First-principles data

Ca₂Ag₅Al₅ [Pmmm]; r2SCAN meta-GGA; volume-specific absorption cross-section σ_abs/V of a small sphere in H₂O (400–700 nm): 17 μm²/μm³; volume-specific absorption cross-section σ_abs/V of a small sphere in H₂O (700–1350 nm): 6.9 μm²/μm³
BaPb4Zr2Ti3O15 [Pm]; r2SCAN meta-GGA; shortest Ti–O distance: 1.75 Å; shortest Zr–O distance: 1.97 Å; shortest Pb–O distance: 2.40 Å; shortest Ba–O distance: 2.79 Å
URuSb [P-62m]; r2SCAN meta-GGA; plasma frequency: 1.89 eV; vF,rms: 2.13 ×10⁵ m/s; ρ0 × λ: 38.4 ×10⁻¹⁶ Ω m²; min. plasma freq.: 1.76 eV; maximum Drude plasma frequency: 2.14 eV; ρ0λ along the best axis: 36.3 ×10⁻¹⁶ Ω m²
NiGa₂SnO₆ [R3]; r²SCAN+U; ⟨μ_spin(Ni)⟩ including induced moments: 2 μ_B
C₇H₆NNaO₃S₂ [P2₁2₁2₁]; r²SCAN+rVV10; shortest Na–O distance: 2.32 Å
CaPd₃Ga₅ [Cmcm]; r2SCAN meta-GGA; Im ε_inter at ħω = 3 eV: 10; Im ε_inter at ħω = 5 eV: 6.1
CrPd₆Pt₂ [P1̄]; r2SCAN meta-GGA; bulk elastic modulus: 195 GPa
Cu₆CoF₁₂ [P1̄]; r²SCAN+U; average volume per atom: 12 Å^3/atom
MgAg₃ [I4/mmm]; r2SCAN meta-GGA; 4d orbital population per Ag atom (occupied states): 9.9; normalized first moment of the occupied Ag 4d projected density of states about EF: -5.08 eV
MnFe(PO₄)₂ [Pmn2₁]; r²SCAN+U; me*: 1.80 mₑ
C₁₀H₁₃BrO₄S [P1̄]; r²SCAN+rVV10; 3p orbital population per S atom (occupied states): 1.7; VBM-referenced center of mass of the occupied S 3p partial DOS: -6.36 eV; 4p orbital population per Br atom (occupied states): 5.1; VBM-referenced center of mass of the occupied Br 4p partial DOS: -1.41 eV
Rb₂TlLaCl₆ [P2₁/c]; r²SCAN+rVV10; shortest La–Cl distance: 2.78 Å; shortest Tl–Cl distance: 3.12 Å; shortest Rb–Cl distance: 3.23 Å
Cs₂Ag₂PaSe₄ [C2/m]; r²SCAN+rVV10; me*: 4.80 mₑ
NaAg₃Cl₄ [I4̄2m]; r²SCAN+rVV10; m* of holes parallel to the (001) plane: 1.4 mₑ; effective mass of holes in the c direction: 2.9 mₑ
Mg₅InAl [P4/mmm]; r2SCAN meta-GGA; Im ε_inter at ħω = 0.5 eV: 117; Im ε_inter at ħω = 0.75 eV: 50; Im ε_inter at ħω = 1 eV: 30; Im ε_inter at ħω = 1.25 eV: 36; Im ε_inter at ħω = 1.5 eV: 52; Im ε_inter at ħω = 2 eV: 21
LuAg(SO4)2 [P21/m]; r²SCAN shifted to the HSE06 gap; static index of refraction (electronic only): 1.68; electronic part of the relative permittivity (εel): 2.84; 589 nm refractive index: 1.70; birefringence in the long-wavelength limit: 0.038; optical birefringence at 589 nm: 0.039; Abbe number: 72
BaLa₂NbN₄ [Cmcm]; r2SCAN meta-GGA; average Bader volume of Ba: 26.6 Å3; average Bader volume of La: 20.8 Å3; average Bader volume of Nb: 12.3 Å3; average Bader volume of N: 17.4 Å3
Co2VSi [P4/mmm]; r2SCAN meta-GGA; reflectivity for light of wavelength 450 nm: 57 %; reflectivity for light of wavelength 550 nm: 55 %; reflectivity for light of wavelength 633 nm: 51 %; reflectivity for light of wavelength 650 nm: 51 %
Zr₅Ti₄Ir₄ [I4/m]; r2SCAN meta-GGA; Im ε_inter at ħω = 3 eV: 15; Im ε_inter at ħω = 5 eV: 12
Ni₅RuGa₆ [Cmmm]; r2SCAN meta-GGA; Im ε_inter at ħω = 3 eV: 9.4; Im ε_inter at ħω = 5 eV: 12
Cu3SbSe4 [P-43m], 121Sb Mössbauer spectrum; r2SCAN meta-GGA; isomeric shift of Sb referred to InSb: -2.83 mm/s; quadrupole coupling eQV_zz at the Sb site: 0.00 mm/s
Cs₂CdF₄ [I4/mmm]; r²SCAN shifted to the HSE06 gap; ordinary index no at 589 nm (E ⊥ c): 1.54; nc(589 nm): 1.55
SrFePuO6 [P-31c]; r²SCAN+U shifted to the HSE06 gap; optical absorption edge at 1 μm⁻¹ (direct transitions only): 2.79 eV; theoretical onset energy in excess of the band gap Eg: 0.04 eV; optical absorption edge at 10 μm⁻¹ (direct transitions only): 2.82 eV; direct contribution to the absorption coefficient at 589 nm: 0.00 per μm; theoretical maximum power conversion efficiency of a 0.5 μm thick solar cell from direct absorption: 7.2 %
Hf₃Si [Pm3̄n]; r2SCAN meta-GGA; first-neighbor distance r(Hf–Hf): 2.69 Å; shortest Hf–Si distance: 3.00 Å
LaNpSn₆ [P4/mmm]; r2SCAN meta-GGA; density of states at the Fermi level with spin-orbit coupling: 0.62 per eV per atom
SrZnSb₂ [Pnma]; r²SCAN+rVV10; Im ε_inter at ħω = 3 eV: 22; Im ε_inter at ħω = 5 eV: 8.9
Mn₂V₃Sb(PO₄)₆ [P1]; r²SCAN+U; shortest P–O distance: 1.49 Å; shortest V–O distance: 1.92 Å; shortest Sb–O distance: 1.93 Å; shortest Mn–O distance: 2.15 Å
Zr₄CBi₂N [P3̄m1]; r2SCAN meta-GGA; density of states at the Fermi level with spin-orbit coupling: 0.49 per eV per atom
Mg3OsO6 [R-3]; r2SCAN meta-GGA; density of states at the Fermi level with spin-orbit coupling: 0.30 per eV per atom; spin-orbit-corrected cohesive energy E_coh: 5.21 eV atom⁻¹
Y3AlSi3 [Cmcm]; r2SCAN meta-GGA; G-modulus: 66.4 GPa; Young's modulus E: 161 GPa; Poisson's ratio: 0.21; crystal density: 4.32 g/cm3; bulk modulus B: 92.6 GPa; universal anisotropic index: 0.11
VRuIrZn [F4̄3m]; r2SCAN meta-GGA; shortest Ir–Zn distance: 2.59 Å; shortest Ru–Zn distance: 2.59 Å; shortest V–Ru distance: 2.59 Å
LiCuPtO₄ [Imma]; r²SCAN+U; shortest Cu–O distance: 1.92 Å; shortest Li–O distance: 1.96 Å; shortest Pt–O distance: 1.99 Å